First-principles data

Sn2Ge3C (Cm), neutral Ge vacancy (next to 1 C), 30-atom cell by DFT (r2SCAN) -> mean radial shift ⟨Δr⟩ of the defect's first neighbours (negative if inward) 0.051 Å, largest displacement of a host atom 1.853 Å
Ti4RuNi3Si4 (Pm), neutral Si-on-Ti antisite (site 2 of 4), 24-atom cell by DFT (r2SCAN) -> mean radial shift ⟨Δr⟩ of the defect's first neighbours (negative if inward) -0.022 Å, largest displacement of a host atom 0.244 Å
InNiSb (F-43m), neutral Sb vacancy, 24-atom cell by DFT (r2SCAN) -> mean radial shift ⟨Δr⟩ of the defect's first neighbours (negative if inward) 0.132 Å, largest displacement of a host atom 0.236 Å
natisite-type TiNa₂GeO₅, neutral Ge monovacancy (V_Ge), 36 atoms/cell by hybrid DFT (HSE06) -> mean radial shift ⟨Δr⟩ of the defect's first neighbours (negative if inward) -0.265 Å, largest displacement of a host atom 0.432 Å
Si₅C₃ (I4̄2m, no. 121), neutral C monovacancy (V_C) (site 1 of 2), 40 atoms/cell by DFT (r2SCAN) -> mean radial shift ⟨Δr⟩ of the defect's first neighbours (negative if inward) 0.046 Å, largest displacement of a host atom 0.148 Å
W-Pd-Ni compound WPdNi₆ (P4/mmm, no. 123), neutral W monovacancy (V_W), 32 atoms/cell by DFT (r2SCAN) -> mean radial shift ⟨Δr⟩ of the defect's first neighbours (negative if inward) -0.043 Å, largest displacement of a host atom 0.054 Å
NbWMo2 (P4/mmm), neutral Nb vacancy, 32-atom cell by DFT (r2SCAN) -> mean radial shift ⟨Δr⟩ of the defect's first neighbours (negative if inward) -0.040 Å, largest displacement of a host atom 0.040 Å
LiNb₂O₄ (lithium niobium oxide) (Pnnm, no. 58), neutral O monovacancy (V_O) (4-fold site), 28 atoms/cell by DFT-PBEsol -> mean radial shift ⟨Δr⟩ of the defect's first neighbours (negative if inward) 0.073 Å, largest displacement of a host atom 0.280 Å
Cd₇S₄Se₃ (R3m, no. 160), neutral S monovacancy (V_S) (site 3 of 4), 42 atoms/cell by DFT-PBEsol -> mean radial shift ⟨Δr⟩ of the defect's first neighbours (negative if inward) -0.259 Å, largest displacement of a host atom 0.709 Å
YbPd2Si2 (I4/mmm), neutral Si vacancy, 25-atom cell by DFT (r2SCAN) -> mean radial shift ⟨Δr⟩ of the defect's first neighbours (negative if inward) 0.056 Å, largest displacement of a host atom 0.091 Å
Fe₁₄CoSi (iron cobalt silicide) (Cmmm, no. 65), neutral Fe monovacancy (V_Fe) (site 3 of 6), 32 atoms/cell by DFT (r2SCAN) -> mean radial shift ⟨Δr⟩ of the defect's first neighbours (negative if inward) -0.097 Å, largest displacement of a host atom 0.113 Å
Pt-Ni-Al compound Pt₄Ni₃Al₂ (C2/m, no. 12), neutral Ni monovacancy (V_Ni) (next to 4 Al and 8 Pt), 36 atoms/cell by DFT (r2SCAN) -> mean radial shift ⟨Δr⟩ of the defect's first neighbours (negative if inward) -0.025 Å, largest displacement of a host atom 0.062 Å